DFT results

Task: estimate the PET-OMat-S (machine-learned potential) result for Ni2InSb (Pmn21) (+1% uniaxial strain along [100]).
Answer: mean atomic volume 16.9 A^3/atom

Task: estimate the DFT-PBE result for CuAu-type InGaP2.
Answer: compression modulus 66 GPa

Q: What does DFT-PBE give for Pb3Ta2O8 (C2)?
A: The computed minimum vertical band gap is 3.205 eV.

Q: What does PET-MAD-S 1.6 (machine-learned potential) give for Ga7P6As (Cm, #8)?
A: The wavenumber of the lowest-lying optical phonon at the Brillouin zone centre (negative if imaginary) is 73.27 cm⁻¹.

Task: estimate the PBE+U result for BaFeSiO4 (Pnma, #62).
Answer: computed E_g sampled on the k-grid (possibly larger than the full-zone gap, set to 0 when less than 0.1 eV) 3.00 eV

Q: What does LDA (VWN) give for HfCoP (Pnma, #62)?
A: The computed energy band gap is 0.00 eV.

Q: What does DFT-PBEsol give for Sr2HfMnO6 (P4/mmm, #123) (remark: not the ground state)?
A: The lattice parameter along the a axis is 3.988 Å, the c lattice constant is 7.795 Å, the theoretical density is 6.758 g cm⁻³, the mean NN distance is 2.087 Å, the smallest first-neighbour distance of oxygen is 1.834 Å and the largest O–ligand distance in the first coordination shell is 2.063 Å.

Task: estimate the HSE06@PBE result for LiTaO3 (Pm-3m, #221).
Answer: computed energy band gap 4.10 eV
In experiments on LiTaO3 (R3c), the band gap is 4.7 eV.